DFT results

At the r2SCAN level, a two-dimensional crystal of OsKOCl4 (No. 12) (2 layers) (remark: doubtful) shows a spin polarisation near the Fermi level of -58.02 % and a largest spin moment on one atom of 0.214 μB.

At the BEEF-vdW level, a neutral Cd interstitial in Mg2CdZn5O8 (R3m) (48-atom cell, from the pure elements) (remark: doubtful: it includes the strain energy of another functional's geometry) shows a formation energy of 4.2 eV.

According to WC, a (10-10) film of BaGa5 (about 8 Å thick, with Au for the outermost Ga) (remark: doubtful) has a density of states within about 0.2 eV of the Fermi level of 0.420 states/eV per atom.

According to r2SCAN, AlNiSc(10-10) (No. 189) (11.8 Å film) has a computed band gap of 0.0 eV.

According to vdW-DF3-opt2, Cu3Ag(001) (No. 129) (13.7 Å film) (remark: doubtful: it includes the strain energy of another functional's geometry) has a surface energy of 1.1 J/m2.

According to SevenNet-l3i5 (machine-learned potential), GaInPdBa (No. 160) has a bulk modulus of 47 GPa.

At the HSE06 level, a neutral Ti-on-Te antisite (next to 3 Hf) in a sheet of TiHf2Se2Te4 (27-atom cell) shows a density of states within about 0.4 eV of the Fermi level of 0.386 states/eV per atom.

According to PBEsol, Zr2Ru3NiGe3 (Amm2) has a density of states within about 0.4 eV of the Fermi level of 0.653 states/eV per atom, a shear modulus (Hill average) of 63.73 GPa, a Young's modulus (Hill average) of 172.6 GPa, a highest zone-centre vibration of the computed cell of 299.7 cm⁻¹, a Poisson's ratio (Hill average) of 0.354 and a longitudinal speed of sound in a polycrystal of 5.542 km/s.

At the HSE06+D3(BJ) level, a two-dimensional crystal of SnTiSSe3 (No. 8) (2 layers) (remark: doubtful) shows a work function of 6.0 eV.

At the PBEsol level, AlAg2La8 (No. 12) shows a volume of 30 Å³/atom.

At the HSE06 level, Sn2In2AgCuSe8 (No. 44) shows a volume of 25 Å³/atom.

At the PBEsol level, the (001) surface of NaSO2 (P2/c) (14.4 Å film) shows a mean distance to the nearest neighbour of 1.722 Å, a distance between the film's outermost nuclei of 13.12 Å and a shortest distance between two atoms of 1.516 Å.